| Formula | Space group | Case | Functional | Remark | Result |
|---|---|---|---|---|---|
| monoclinic HfO2 | #14 | substitutional La impurity at the Hf site neighboring a substitutional Sn impurity at the Hf site (La(Hf)–Sn(Hf)) | HSE06 hybrid DFT | the host may rearrange around La_Hf–Sn_Hf(+1); the host may rearrange around La_Hf(+1) | binding energy of the complex for La(Hf)⁺ + Sn(Hf)⁰ ⇌ (La(Hf)–Sn(Hf))⁺ (energy cost of separating the pair) 0.41 eV |
| monoclinic ZrO2 | P21/c | La on Zr's site next to a vacancy of O | PBE0 | - | binding energy of the complex for La(Zr)⁰ + Vac(O)²⁺ ⇌ (La(Zr)–Vac(O))²⁺ (energy cost of separating the pair) 0.58 eV; binding energy of the complex for La(Zr)⁻ + Vac(O)²⁺ ⇌ (La(Zr)–Vac(O))⁺ (energy cost of separating the pair) 1.06 eV; binding energy of the complex for La(Zr)⁻ + Vac(O)⁺ ⇌ (La(Zr)–Vac(O))⁰ (energy cost of separating the pair) 0.78 eV; binding energy of the complex for La(Zr)⁻ + Vac(O)⁰ ⇌ (La(Zr)–Vac(O))⁻ (energy cost of separating the pair) 0.28 eV; binding energy of the complex for La(Zr)⁻ + Vac(O)⁻ ⇌ (La(Zr)–Vac(O))²⁻ (energy cost of separating the pair) 0.13 eV |